[r2SCAN ΔSCF] amorphous indium-gallium oxide (1:2 In:Ga), O atom (neighbours Ga at 1.88 Å (which has 5 O), In at 2.11 Å (6 O), In at 2.14 Å (6 O), In at 2.43 Å (6 O)), quenched, defect-free, sample ID 4 (remark: not checked against measurements; a learned potential made the glass): O 1s core-level shift (CLS) from the mean O binding energy in the pristine film = -0.04 eV
[HSE06 ΔSCF on r2SCAN geometries] wurtzite zinc monoxide, Cu_{Zn}–Ga_{Zn} pair, charge 0, atom: O with 1 Ga at 1.88 Å and 3 Zn at 2.01 to 2.03 Å, 1.9 Å from the defect (remark: such values missed their lab check): O 1s XPS chemical shift relative to the defect-free host = 0.66 eV
[LAK ΔSCF on r2SCAN geometries] a-Al2O3 between two TaN(001) contacts (4.8 extra O/nm²), O atom (bonded to 1 Si at 1.72 Å and 2 Al at 1.84 Å; bonded to the added Si; 3.9 Å into the amorphous Al2O3 from the electrode's outer plane) at Si on Al's site (2.9 Å into the amorphous Al2O3 from the electrode's outer plane) in a stack (remark: atoms' shifts narrowly missed their lab check; one small model of the interface; the stack has a lower, rebuilt form): O 1s core-level shift relative to the same atom in the defect-free structure = 0.93 eV
[r2SCAN ΔSCF on HSE06 geometries] amorphous Al2O3 on amorphous In3GaZn2O8, O atom (bonded to 2 Al at 1.76 to 1.84 Å and 1 Ga at 1.80 Å; 2.8 Å from the defect's centre; 0.2 Å into the amorphous Al2O3 from the interface) at an O vacancy with added F (charge +1; 1.2 Å into the amorphous In3GaZn2O8 from the interface) in a stack (remark: atoms' shifts narrowly missed their lab check; one small model of the interface): O 1s core-level shift with respect to the mean binding energy in the interior of a-Al2O3 without the defect = 0.27 eV
[r2SCAN ΔSCF] monoclinic gallium sesquioxide, Li_{Ga}–S_{O} pair, charge 0, on the Ga site with 4 O at 1.84 to 1.87 Å and the O site with 3 Ga at 1.84 to 1.94 Å, atom: O with 1 S at 1.73 Å, 1 Li at 1.88 Å and 1 Ga at 1.91 Å, 1.3 Å from the defect (remark: such values missed their lab check): ΔE_B(O 1s) relative to the same site in the perfect lattice = 0.60 eV, O 1s core-level binding energy shift relative to the average over O sites in the perfect crystal = 0.72 eV, O 1s initial-state CLS vs. the equivalent site in defect-free bulk = 0.92 eV, final-state contribution to the O 1s core-level shift relative to the same site in the perfect crystal = -0.32 eV
[LAK ΔSCF on r2SCAN geometries] amorphous multicomponent oxide with In, Ga and Zn cations in a mole ratio of 2:3:1, O atom (neighbours Ga at 1.82 Å (which has 4 O), Ga at 1.85 Å (5 O), In at 2.22 Å (6 O)), quenched, defect-free, sample ID 3 (remark: not checked against measurements; a learned potential made the glass): O 1s core-level shift (CLS) from the mean O binding energy in the pristine film = -0.25 eV
[HSE06 ΔSCF on r2SCAN+rVV10 geometries] clean p(2×2)-reconstructed Si0.5Ge0.5(100) surface with asymmetric dimers, O atom (bonded to O, and to Ge of the surface) of intact adsorbed O2, surface coverage 0.82 nm⁻² (remark: not checked against measurements; one random arrangement of the alloy; at best metastable, as a reacted form is lower; less sure, as electrons probably drifted into a level that the hole pulls down): oxygen 1s core-electron binding energy shift (ΔCEBE) from O bonded to 2 H in gaseous H2O = -3.90 eV
[HSE06 ΔSCF] Al2O3/4H-SiC(0001), O atom (bonded to 1 C at 1.44 Å and 1 Al at 1.74 Å with an angle of 139°; 2.5 Å from the defect's centre; 0.5 Å into the amorphous Al2O3 from the interface at the C face (000-1) of 4H-SiC) at an O vacancy (charge -2; 1.8 Å into the amorphous Al2O3 from the interface at the C face (000-1) of 4H-SiC) in a stack (remark: atoms' shifts narrowly missed their lab check; one small model of the interface): O 1s core-level shift with respect to the mean binding energy in the interior of a-Al2O3 without the defect = -1.31 eV
[r2SCAN ΔSCF] amorphous indium-zinc oxide (2:1 In:Zn), O atom (neighbours In at 2.02 Å (which has 4 O), In at 2.08 Å (5 O), In at 2.32 Å (6 O), In at 2.44 Å (6 O); 2.48 Å from the defect) at an O vacancy (charge +2; the missing O was bonded to 3 In; nearest metals In at 2.3 Å, In at 2.3 Å, In at 2.4 Å, Zn at 3.1 Å and In at 3.6 Å) (remark: not checked against measurements; a learned potential made the glass; without the cell's charged background, about 0.2 eV higher per unit of positive charge): O 1s core-level shift (CLS) from the mean O binding energy in the pristine film = 0.75 eV
[PBEsol ΔSCF on r2SCAN geometries] monoclinic zirconium(IV) oxide (No. 14), Cl_{O}–Va_{Zr} pair, charge -1, on the O site with 3 Zr at 2.05 to 2.16 Å, atom: O with 1 Cl at 1.67 Å and 2 Zr at 2.17 to 2.36 Å, 1.7 Å from the defect (remark: such values missed their lab check): ΔE_B(O 1s) relative to the same site in the perfect lattice = 1.85 eV, O 1s core-level binding energy shift relative to the average over O sites in the perfect crystal = 1.62 eV
[r2SCAN ΔSCF on HSE06 geometries] m-HfO2(001) on a-SiO2, O atom (bonded to 1 Si at 1.62 Å and 2 Hf at 2.08 to 2.52 Å; 2.8 Å from the defect's centre; 0.2 Å into the monoclinic HfO2 from the interface) at an O vacancy (charge -1; spin moment 1 μB; 0.6 Å into the amorphous SiO2 from the interface) in a stack (remark: atoms' shifts narrowly missed their lab check; one small model of the interface; the mean of any spin-split line): O 1s binding energy shift with respect to the average peak position within the monoclinic HfO2 without the defect = 0.04 eV
[r2SCAN ΔSCF on r2SCAN+rVV10 geometries] HfO2(001) (monoclinic, clean surface), O atom (bonded to Ru, and to O and Hf of the surface) of intact adsorbed RuO4, surface coverage 0.95 nm⁻² (remark: not checked against measurements; the surface is metastable, as it has a lower form; a bond of the surface opens; less sure, as electrons probably drifted into a level that the hole pulls down): O 1s XPS chemical shift referenced to the O atom bonded to Ru in the free RuO4 molecule = -0.20 eV, final-state term of ΔBE(O 1s) vs. gas-phase RuO4 (reference O bonded to Ru) = -1.46 eV